Calculated properties

ZrSbAs (C2/m, No. 12)
functional: r2SCAN+rVV10
calculated band gap: 0.00 eV

Ba2AgTaO5 (Cmmm, No. 65)
functional: r2SCAN
calculated band gap: 1.51 eV

Ga2Se2S (Cc, No. 9)
functional: G0W0 with spin-orbit coupling
calculated band gap: 3.02 eV

FeNi3Al4 (Im-3m, No. 229)
functional: r2SCAN
calculated band gap: 0.00 eV

Li2BeO2 (P4_2/nmc, No. 137)
functional: r2SCAN
calculated band gap: 6.25 eV

Tl2TeO6 (P321, No. 150)
functional: HSE06
calculated band gap: 1.04 eV

Rb3SeS2 (Pbam, No. 55)
functional: DD-RSH-CAM with spin-orbit coupling
calculated band gap: 3.47 eV

Mn3Fe (Immm, No. 71)
functional: r2SCAN
calculated band gap: 0.00 eV

Sr2AuTl (Fm-3m, No. 225)
functional: r2SCAN
calculated band gap: 0.00 eV

SrGa2GeSiO8 (P2_1/c, No. 14)
functional: DD-RSH-CAM with spin-orbit coupling
calculated band gap: 8.05 eV

Y2Ti2Si3 (I2_13, No. 199)
functional: r2SCAN
calculated band gap: 0.00 eV

Al2RuVO6 (P1, No. 1)
functional: r2SCAN+U
calculated band gap: 0.00 eV

CaMnBeP2 (P2_1/c, No. 14)
functional: HSE06
calculated band gap: 1.42 eV

Ga2AlSbTe6 (P1, No. 1)
functional: r2SCAN+rVV10
calculated band gap: 1.05 eV

MnSc2O4(OH) (P1)
functional: HSE06
calculated band gap: 2.83 eV

Co2B2O3Se3 (P1, No. 1)
functional: r2SCAN+rVV10
calculated band gap: 0.00 eV

Ag3In(PO4)2 (C2/m, No. 12)
functional: GW (G₀W₀@r2SCAN)
calculated band gap: 3.56 eV

Cu3SnO5 (Cm)
functional: r2SCAN+rVV10
calculated band gap: 0.63 eV

Zr2WN4 (P-3c1, No. 165)
functional: r2SCAN
calculated band gap: 0.35 eV

Ga3Te2 (P-3m1, No. 164)
functional: r2SCAN+rVV10
calculated band gap: 0.00 eV

SbAsTe2Se (C2/m)
functional: DD-r2SCANH with spin-orbit coupling
calculated band gap: 0.64 eV

TiFeRh3ZnGa2 (Pmm2)
functional: r2SCAN
calculated band gap: 0.00 eV

CaCN2 (R-3m)
functional: GW (G₀W₀@r2SCAN)
calculated band gap: 5.93 eV

Bi2MnSnS6 (C2/m, No. 12)
functional: r2SCAN
calculated band gap: 0.49 eV